Task: estimate the rev-vdW-DF2 result for BC adsorbed on Si-terminated TaSi2(10-12).
Answer: shortest bond from adsorbate B to surface Ta 2.29 Å, shortest bond from adsorbate C to surface Si 1.88 Å, shortest bond from adsorbate C to surface Ta 2.30 Å and B-C bond length within the adsorbate 1.51 Å